C7H10NO5P (P-1), at 2 GPa / HSE06+D3(BJ) / lowest zone-centre optic mode frequency (negative when imaginary): 62.48 1/cm
Ba2CdP2 (Cmc2_1) / DFT-r2SCAN / m_e*: 0.23 m_0
ordered ScSb0.5As0.5 (R-3m) / MACE-MPA-0 (machine-learned potential) / formation enthalpy: -1.1 eV atom⁻¹
TaNb2Ni2Al7 (Cm), (100) biaxial strain, ε_∥ = +2%, ε_⊥ = 0 / MACE-MPA-0 (machine-learned potential) / strain energy: 13.15 meV atom⁻¹ / avg. in-plane stress (+ = tension): 6.589 GPa
NaLiWO4 (I-4) / GW (G0W0 from HSE06) / theoretical E_gap: 7.9 eV
CuP2CrSe6 (C2) / B3PW91 / theoretical E_gap: 1.7 eV
Hf15Ru (Pm-3m) / PET-OMat-S (machine-learned potential) (remark: without LO-TO splitting) / maximum zone-center phonon frequency (no LO-TO splitting): 147 1/cm
HfSSe (P6_3mc), uniaxial strain ∥ [1-100]: +0.75% / DFT-HSE06 / theoretical E_gap: 1.6 eV
NbWMoSe6 (Cm) / r²SCAN+rVV10 / unit-cell parameter a: 12.97 Å / unit cell dimension b: 3.367 Å / lattice parameter c: 10.10 Å / mass density: 7.438 g/cm^3 / average nearest-neighbor distance: 2.537 Å / lattice parameter β (conventional cell): 121.0 °
Zr3NbAl2C2 (P-3m1), ordering with P-3m1 symmetry, 0% of pairs unlike / DFT-r2SCAN / formation enthalpy: -0.7 eV atom⁻¹
ZrMnPt2 (Pmmm) / DFT-PBEsol (remark: not the ground state) / formation enthalpy: -0.7 eV atom⁻¹
Ti5Ag3 (P4/mmm) / DFT-PBEsol / formation enthalpy: 0.0 eV atom⁻¹